First-principles data

Compound, Space group, System, Functional, Remark, Result
ordered Sr0.5Ca0.5RuO3, I-42m, -, PBEsol, doubtful: it includes the strain energy of another functional's geometry, formation energy -1.8 eV per atom
InN5Sc2Y2, R3m, -, PET-OMat-S+D3(BJ) (machine-learned potential), -, lowest q = 0 optical phonon frequency ν_opt (minus sign if imaginary) 86.52 cm-1
MgZn4S4Se, R3m, +1.2% biaxial strain in the (0001) plane, PBEsol, -, unit cell dimension a 3.911 Å; cell length c 47.14 Å; ρ 3.933 g cm⁻³; mean nearest-neighbour (NN) spacing 2.351 Å; d_min(S–first shell) 2.316 Å; longest S bond length in the first coordination shell 2.454 Å
HgS4SiZn, I-4, -, PBE, -, directional harmonic mean hole mass ⟨1/mh*⟩⁻¹ 0.797 m0; isotropic shear modulus μ (Hill approximation) 19.63 GPa; E_VRH 50.28 GPa; elastic constant C11 55.47 GPa; elastic constant C12 23.14 GPa